When a surface Mo atom (bonded to 10 Mo, and to O of the adsorbate; 0.1 Å above the adsorbate-free surface's top heavy atom; one of 2 alike) beside intact adsorbed SO2 on uncovered (110) face of molybdenum (0.89 nm⁻² coverage) is calculated with RPBE ΔSCF on r2SCAN+rVV10 geometries (remark: at best metastable, as a reacted form is lower), the binding energy of the Mo 3d5/2 photoemission line (zero at the Fermi level, calibrated using one measured line) is 227.86 eV and the Mo 3d5/2 CLS relative to the substrate component is -0.03 eV. We ran LAK on r2SCAN geometries on an O atom (bonded to 1 In and 3 Zn; 2.63 Å from the defect) at an O vacancy with one H 2.9 Å away (charge -1; as H on metal; the missing O was bonded to 4 Zn; the metals nearest to the vacant site are Zn at 1.5 Å, Zn at 1.6 Å, Zn at 1.8 Å, Zn at 2.3 Å and Zn at 3.2 Å) in indium zinc oxide (amorphous, 1 In per 2 Zn) (remark: such values missed their lab check; a learned potential made the glass; it may ionize in a larger cell; metals trap two of the electrons, and in HSE06 such forms are almost never as stable as charge +1) and found that its nuclear quadrupole coupling constant C_Q of ¹⁷O is -3.89 MHz. When gaseous FeMe (name: methyliron) is calculated with binary-encounter-Bethe (BEB) theory on G0W0 levels//ωB97X-D3(BJ) (remark: not checked against measurements), the peak value of the total electron ionisation cross-section Q$_{ion}$ is 8.18 Å² and the electron energy at the peak of the ionisation cross section is 80 eV. We ran RPBE on a single C adatom on Ag(100) (remark: the same calculation in r2SCAN+rVV10 missed its lab check on barriers; the saddle lies beneath the surface) and found that its E$_{d}$ (hopping, easiest direction) is 0.675 eV. When a freestanding Hf$_{0.5}$Zr$_{0.5}$O$_{2}$ membrane with (001) faces and 6 cation layers, derived from the monoclinic P21/c polymorph (Hf/Zr planar ordering, 2×1 surface supercell, bare, 2 Dy_Hf and 1 V_O per 53 Å² cell, dopants in the second cation layer at the face that was at the lower vacuum level before doping) is calculated with r2SCAN on r2SCAN+rVV10 geometries (remark: not checked against measurements), the energy of solution per Dy ion, bixbyite Dy$_{2}$O$_{3}$ taken up, monoclinic HfO$_{2}$ given off is 0.501 eV per Dy and the doping-induced change in the vacuum-level step (face with the higher undoped vacuum level minus face with the lower) is -0.62 eV. When Ce on Al's site in InAlP2 [P-4m2] is calculated with r2SCAN with HSE06 band edges (remark: not checked against measurements), the highest stable charge state is 1 e and the minimum stable charge state is 0.00 e. We ran r2SCAN+rVV10 on a surface Hf atom (bonded to 8 O; 2.2 Å below the adsorbate-free surface's top heavy atom) beside reacted XeF2 (split into Xe (with no bond to the surface) and 2 × F (on Hf)) on hydroxylated monoclinic HfO2(-111), with 2.3 terminal OH, 2.3 bridging OH and 2.3 H2O per nm² (coverage 0.76 per nm²) (remark: other products may be lower) and found that its minimum bond distance r$_{min}$(Hf–O) is 2.08 Å and its largest bonded Hf–O distance is 2.34 Å. We ran HSE06 hybrid DFT on substitutional oxygen in c-Si (net magnetization 0 μB (q = 0), 1 μB (q = -1)) (remark: it has rearranged away from the named sites; such barriers missed their lab check, and real ones can be far lower) and found that its electron capture barrier from Marcus theory (initial charge state 0) is 0.01 eV and its Marcus hole-capture barrier, q = -1 is 0.78 eV. When the elementary step Ta(CH$_{3}$OH)(CH$_{3}$O)$_{4}$(NH$_{2}$)(ad) → Ta(CH$_{3}$O)$_{4}$(NH$_{2}$)(ad) + CH$_{3}$OH(ad) on ε-TaN(10$\bar{1}$1) terminated by N atoms is calculated with harmonic transition-state theory on r2SCAN+rVV10//rev-vdW-DF2 (remark: the same calculation in rev-vdW-DF2 missed its lab check on barriers; a bond is so stretched that an adsorbate may be little more than its pieces), the log10 of the reverse rate constant in s⁻¹ at 300 °C, per site at unit coverages is -3.8. When subsurface interstitial C under the Al-terminated Al3Ta(110) surface (1.4 C atoms/nm², most stable site 2.15 to 5 Å deep) is calculated with RPBE on rescaled rev-vdW-DF2 geometries (remark: the same calculation in rev-vdW-DF2 missed its lab check on pure metals), the C absorption energy relative to CH$_{4}$(g) − 2 H$_{2}$(g) (negative if exothermic) is 2.68 eV and the energy difference ΔE with respect to C at the surface adsorption site is -0.32 eV. We ran DFT (PBEsol) on Zn_6 cluster on the clean RuAl(110) surface (minimum-energy piled-up or vertical arrangement) and found that its shortest Zn-Zn bond length in the cluster is 2.49 Å, its shortest interatomic distance to Ru in the surface is 2.42 Å, its Bader net charge on the supported cluster (positive = electron-deficient) is 0.27 e, its net Hirshfeld spin moment of the cluster is 0.0 Bohr magnetons and its adhesion energy of the cluster to the support, without cluster relaxation energy (positive = attractive) is 8.70 eV. We ran ωB97M-V//ωB97X-D3(BJ) on the gas-phase proton-transfer reaction MoBr$_{4}$ + HCl → MoBr$_{3}$Cl + HBr and found that its κ$_{Eckart}$ (highest TS, 100 °C) is 1, its κ$_{Eckart}$ (highest TS, 200 °C) is 1, its κ$_{Eckart}$ (highest TS, 300 °C) is 1 and its κ$_{Eckart}$ (highest TS, 400 °C) is 1. When an O atom (neighbours Zn at 1.92 Å (which has 4 O), Zn at 1.93 Å (4 O), Zn at 2.02 Å (3 O), Zn at 2.06 Å (5 O); 3.53 Å from the defect) at an O vacancy (charge 0; the missing O was bonded to 1 Ga and 3 Zn; nearest metals Zn at 1.7 Å, Zn at 1.8 Å, Zn at 1.9 Å, Ga at 3.0 Å and Zn at 3.2 Å) in gallium zinc oxide (amorphous, 1 Ga per 2 Zn) is calculated with r2SCAN with half a core hole (remark: such values missed their lab check; a learned potential made the glass; includes a lasting rearrangement of the glass), the oxygen K-edge absorption threshold shift ΔE relative to the same atom in the absence of the defect is -0.16 eV and the O K-edge absorption centroid shift relative to the same atom without the defect is 0.08 eV. We ran HSE06 on r2SCAN geometries on an O atom (bonded to 2 Ga and 1 Zn; 3.02 Å from the defect) at an O vacancy (charge +2; the missing O was bonded to 2 Ga and 2 Zn; nearest metals Ga at 2.2 Å, Zn at 2.4 Å, Ga at 2.4 Å, Zn at 2.7 Å and Zn at 2.8 Å) in gallium zinc oxide (amorphous, 2 Ga per 1 Zn) (remark: such values missed their lab check; a learned potential made the glass) and found that its nuclear quadrupole coupling constant C_Q of ¹⁷O is 5.48 MHz. When Y substituting for Hf paired with an O vacancy at the 180° domain wall on (100) in polar orthorhombic (Pca2₁) HfO$_{2}$ (tetragonal order reversed, polar layers in registry, q = +1 e, defect sites (0, 0, 0) and (-0.25, -0.25, -0.25) referred to the non-polar parent cell, O site with CN = 3, 1 defect / 51 Å² of wall) is calculated with r2SCAN on r2SCAN+rVV10 geometries (remark: not checked against measurements; the defect changes its form as the wall passes; uncorrected for its images' field, which can attract the wall), the absolute energy difference between the two domains is 0.739 eV. We ran r2SCAN meta-GGA on an H on metal at an O vacancy holding two H (charge 0) in amorphous mixed oxide of indium, gallium and zinc in the atomic proportions 1:3:6 (remark: such values missed their lab check, which had only other elements; a learned potential made the glass; some sites include a lasting rearrangement of the glass) and found that its mean abs(C_Q) of ²H over 4 sites coordinated by 2 Zn is 0.059 MHz. We ran r2SCAN+rVV10 on the reaction Si-O + HCl → Si-Cl + H-O of one molecule with one Si-O bond in amorphous SiO2 of low density (at one 1.62 Å bond picked for a low transition state, with the attacked Si bonded to 4 O, and the leaving O to 2 Si at an angle of 123° to the bond) (remark: the glass is a bond-switching model; the attacked bond doesn't fully break) and found that its zero-point vibrational energy (ZPVE) correction to the saddle-point energy relative to the free molecule and the gas-free glass is 0.01 eV and its ΔZPE of reaction (vs. free molecule + bare glass) is 0.13 eV. We ran HSE06 hybrid DFT on a substitutional vanadium impurity at the silicon site neighboring a silicon-on-carbon antisite defect in 4H-SiC (4H polytype, charge -1, spin 1, on the quasi-cubic site of C and the quasi-cubic site of Si, about C3v symmetry, nucleus: Si with 3 Si at 2.17 to 2.18 Å and 1 V at 2.28 Å, part of the defect, 2.28 Å from the atom with the most spin) (remark: the isotropic part lacks core polarization) and found that its ²⁹Si principal hyperfine coupling constant (smallest in magnitude) is 38.4 MHz, its ²⁹Si A-tensor principal component of second-largest magnitude is 39.4 MHz and its silicon-29 hyperfine interaction along the principal axis of strongest coupling is 39.4 MHz. When the reaction ZrI3* + F* → Zr vacancy + ZrFI3(g) at a top Zr atom (originally bonded to 6 F) on beta-ZrF$_{4}$ ($\bar{1}$11) (in-plane supercell area: 1.80 nm2) is calculated with RPBE//r2SCAN+rVV10 (remark: not checked against measurements), the ΔE$_{des}$ of the etch product is -0.88 eV. When a substitutional technetium impurity at the germanium site in rutile GeO$_{2}$ (charge -1, spin 1, about D2h symmetry, nucleus: Tc with 6 O at 2.00 to 2.01 Å, part of the defect and with the most spin) is calculated with HSE06 hybrid DFT (remark: transition-metal guests' couplings missed their lab check; the orbital term is left out, and may be large), the ⁹⁹Tc hyperfine A-tensor eigenvalue with the smallest absolute value is -244 MHz, the ⁹⁹Tc principal hyperfine coupling constant of intermediate magnitude is -454 MHz, the largest-magnitude principal component of the technetium-99 hyperfine interaction is -459 MHz and the ⁹⁹Tc isotropic HFCC from core polarisation alone is -77.1 MHz. When a substitutional titanium impurity at the magnesium site in ordered Mg$_{0.5}$Zn$_{0.5}$Se [No. 115] (ordered alloy) is calculated with HSE06 hybrid DFT (remark: this method missed its lab check on levels), the zero-phonon line (ZPL) for hole capture at q = 0 is 1.79 eV, the lattice relaxation energy for hole capture by the 0 charge state is 0.37 eV, the mean energy of the phonons coupled to hole capture by a centre of charge 0 is 27 meV, the lower bound on the HR factor for hole capture at charge 0 is 13.7, the classical barrier height E$_{b}$ for nonradiative h⁺ capture at q = 0 is 1.38 eV and the PL band maximum ħω_max for radiative capture of a VBM hole in charge state 0 is 1.42 eV. When an ordered monolayer of the phosphonic acid C8H19O3P (R-PO(OH)2 → RPO3H* + ½ H2, R = octyl) on bare Pt(111) (5 molecules per nm², 1 per cell) is calculated with rev-vdW-DF2 (remark: includes a rearrangement of the surface), the gauche defect count of the molecular tails is 0 per cell, the average number of bonds anchoring the adsorbate to the surface is 2 per molecule and the average adsorbate–substrate bond length d(O–Pt) is 2.17 Å. When gaseous SeH(NEt2) (name: (diethylamido)hydridoselenium) is calculated with CCSD(T)//ωB97X-D3(BJ) (remark: not checked against measurements), the vertical ionisation energy (VIE) is 8.87 eV, the electron affinity (adiabatic, anion in loosely held pieces) is 0.50 eV and the negative-ion vertical detachment energy (ion made up of loosely held fragments) is 2.55 eV. When an In atom (neighbours O at 2.02, 2.08, 2.08 and 2.09 Å; nearest metal Ga at 3.17 Å; 6.15 Å from the defect) at an O vacancy holding one H (charge 0; as H on metal; the missing O was bonded to 2 In and 1 Ga; nearest metals Ga at 1.6 Å, In at 1.7 Å, Ga at 3.3 Å, In at 3.4 Å and Zn at 3.5 Å) in amorphous mixed oxide of indium, gallium and zinc in the atomic proportions 2:1:2 is calculated with LAK on r2SCAN geometries (remark: not checked against measurements; a learned potential made the glass; it may ionize in a larger cell; the isotropic part lacks core polarization; this form is never the stable one in HSE06), the A$_{iso}$(¹¹⁵In) is 26.7 MHz, the smallest-magnitude principal value of the ¹¹⁵In hyperfine tensor is 25.9 MHz, the principal ¹¹⁵In hyperfine coupling constant of intermediate magnitude is 25.9 MHz and the strongest principal hyperfine coupling to the indium-115 nucleus is 28.2 MHz.